DFT results

We ran DFT-r2SCAN on lithium chromate(V) (Li3CrO4) [Pmn21] and found that its theoretical density is 2.74 g/cm3, its E_hull (compound itself excluded from the hull) is -42 meV/atom and its cohesive energy Ec is 4.65 eV/atom. When HoPt2Ge2 [P4/nmm] is calculated with DFT-PBE, the rigidity modulus is 17 GPa and the Young's modulus (Y) is 49 GPa. We ran r2SCANh on copper iron sulfide (CuFeS2) [I-42d] and found that its formation energy from the elements is -0.60 eV/atom. Experiment gives CuFeS2 (I-42d) a formation enthalpy of -190.4 kJ/mol (tetragonal, 298 K). When H3BOF4 [R3] is calculated with DFT-PBE, the theoretical density is 1.43 g/cm3, the E_hull (compound itself excluded from the hull) is -25 meV/atom and the cohesive energy Ec is 4.33 eV/atom. When lanthanum gallium germanide (LaGaGe) [I41md] is calculated with DFT-r2SCAN, the formation energy from the elements is -0.85 eV/atom. We ran diffusion Monte Carlo on cohesion (with LDA's fixed nodes, against r2SCAN) on cesium lithium scandium bromide (Cs2LiScBr6) [Fm-3m] and found that its diffusion Monte Carlo correction to the cohesive energy is 0.06 eV/atom. We ran r2SCAN+rVV10 on lithium nickel iodide (LiNiI3) [P6322] and found that its atomic volume is 28.8 Å^3/atom. We ran DFT-PBE on CsCl-type LiAg [Pm-3m] and found that its formation energy from the elements is -0.22 eV/atom.